{"formula": "WSnS4", "sg": "Pmmn", "xc": "LDA", "remark": "doubtful: it relaxed to a cell whose proportions differ from the given one's by over 8%", "E_form [eV/atom]": -0.5}
{"formula": "GeAs5", "sg": "C2/m", "xc": "PET-OMat-S (machine-learned potential)", "E_form [eV/atom]": 0.1}
{"formula": "Ga5AlN3As3", "sg": "P31m", "xc": "HSE", "remark": "doubtful: it includes the strain energy of another functional's geometry", "E_form [eV/atom]": -0.2}
{"formula": "TaSiTe", "sg": "P4/nmm", "case": "2D slab, layer number N = 1", "xc": "PET-OMat-S (machine-learned potential)", "remark": "doubtful: it includes the strain energy of another functional's geometry", "E_form [eV/atom]": -0.4}
{"formula": "Cr4Al5", "sg": "I4/mmm", "xc": "PET-OMat-S (machine-learned potential)", "E_form [eV/atom]": 0.0}
{"formula": "Cs3Ag3As2", "sg": "R-3m", "xc": "OFR2", "E_form [eV/atom]": -0.4}
{"formula": "Ti3FeRh2", "sg": "P4/mmm", "xc": "r²SCAN+rVV10", "E_form [eV/atom]": -0.6}
{"formula": "Sc6Ru5", "sg": "Immm", "xc": "HSE", "E_form [eV/atom]": -0.6}